Within DFT (r2SCAN), trigonal BGaAlP3 in No. 156 is found to have a reciprocal of the direction-averaged inverse hole effective mass of 0.294 m_e.

Within DFT (LDA), orthorhombic LuIn2Ga2N5 in No. 44 is found to have a reciprocal of the direction-averaged inverse hole effective mass of 0.647 m_e.

Within DFT (LDA), monoclinic ordered Cd0.25Zn0.75Se0.75Te0.25 in No. 8 (remark: doubtful: the gap is so narrow that the bands may be inverted) is found to have a reciprocal of the direction-averaged inverse hole effective mass of 0.165 m_e.

Within rev-vdW-DF2, monoclinic K4AuICl2 in No. 10 (remark: doubtful) is found to have a reciprocal of the direction-averaged inverse hole effective mass of 1.449 m_e.

Within DFT (r2SCAN), monoclinic ordered CsAu3Se1.5S0.5 in No. 8 is found to have a reciprocal of the direction-averaged inverse hole effective mass of 0.579 m_e, a G_H of 5.05 GPa, a polycrystalline Young's modulus (Hill) of 13.34 GPa, a Poisson's ratio (Voigt–Reuss–Hill average) of 0.321 and a longitudinal sound speed in the polycrystalline material of 1.585 km s⁻¹.

Within DFT-PBEsol, cubic ordered RbMg0.5Zn0.5F3 in No. 225 (remark: doubtful) is found to have a reciprocal of the direction-averaged inverse hole effective mass of 4.994 m_e.

Within DFT-PBEsol, cubic Ba2LaFeO6 in No. 225 (remark: not the ground state; doubtful) is found to have a reciprocal of the direction-averaged inverse hole effective mass of 1.722 m_e.

Within DFT (r2SCAN), Sc2SSe2 in Immm is found to have a reciprocal of the direction-averaged inverse hole effective mass of 0.332 m_e, a G_H of 37.51 GPa, a polycrystalline Young's modulus (Hill) of 92.09 GPa, a Poisson's ratio (Voigt–Reuss–Hill average) of 0.227 and a longitudinal sound speed in the polycrystalline material of 5.160 km s⁻¹.

In6GaAlP8 in R3m was studied in DFT-PBEsol, where its reciprocal of the direction-averaged inverse hole effective mass equals 0.185 m_e, its G_H equals 35.01 GPa, its polycrystalline Young's modulus (Hill) equals 90.10 GPa, its elastic stiffness constant C11 equals 123.0 GPa and its elastic stiffness constant C12 equals 46.47 GPa.

trigonal CaSn2S3 in No. 164 was studied in r²SCAN+SOC, where its reciprocal of the direction-averaged inverse hole effective mass equals 0.200 m_e.

RbNa5H6 in P-62m was studied in DFT (r2SCAN) (remark: doubtful), where its reciprocal of the direction-averaged inverse hole effective mass equals 1.565 m_e.

Within DFT (LDA), Rb3AuI2 in Immm is found to have a reciprocal of the direction-averaged inverse hole effective mass of 3.070 m_e, a G_H of 6.10 GPa, a polycrystalline Young's modulus (Hill) of 16.05 GPa, a Poisson's ratio (Voigt–Reuss–Hill average) of 0.317 and a longitudinal sound speed in the polycrystalline material of 2.219 km s⁻¹.

Within DFT-PBEsol, CdZn2SSe2 in Cm is found to have a reciprocal of the direction-averaged inverse hole effective mass of 0.243 m_e, a G_H of 24.65 GPa, a polycrystalline Young's modulus (Hill) of 65.50 GPa, a Poisson's ratio (Voigt–Reuss–Hill average) of 0.329 and a longitudinal sound speed in the polycrystalline material of 4.302 km s⁻¹.

Within mBJ, monoclinic CaPbCdO2Cl2 in No. 8 (remark: doubtful) is found to have a reciprocal of the direction-averaged inverse hole effective mass of 2.469 m_e.

Within DFT (r2SCAN), trigonal RbLaPbF6 in No. 143 is found to have a reciprocal of the direction-averaged inverse hole effective mass of 4.016 m_e.

Within DFT (r2SCAN), InAl2P2Bi in Cm (remark: doubtful) is found to have a reciprocal of the direction-averaged inverse hole effective mass of 0.342 m_e.

Within SCAN, trigonal SnSi5 in No. 156 (remark: doubtful: the gap is so narrow that the bands may be inverted) is found to have a reciprocal of the direction-averaged inverse hole effective mass of 0.197 m_e.

TiSn3C4 in P3m1 was studied in GLLB-SC, where its reciprocal of the direction-averaged inverse hole effective mass equals 0.465 m_e.

Within DFT (r2SCAN), tetragonal InGaAlBSb4 in No. 82 is found to have a reciprocal of the direction-averaged inverse hole effective mass of 0.113 m_e.

LaBiO2Se in P21/m was studied in DFT-PBEsol (remark: doubtful), where its reciprocal of the direction-averaged inverse hole effective mass equals 0.811 m_e.

Within DFT (r2SCAN), cubic ordered KCd0.5Zn0.5F3 in No. 225 (remark: doubtful) is found to have a reciprocal of the direction-averaged inverse hole effective mass of 1.066 m_e.

tetragonal Pb2Cl5F in No. 107 was studied in HISS, where its reciprocal of the direction-averaged inverse hole effective mass equals 0.799 m_e.

Within DFT (r2SCAN), Rb2AgRhH6 in P-3m1 is found to have a reciprocal of the direction-averaged inverse hole effective mass of 1.419 m_e.

monoclinic SrZn4S5 in No. 12 was studied in HLE16 (remark: doubtful), where its reciprocal of the direction-averaged inverse hole effective mass equals 0.740 m_e.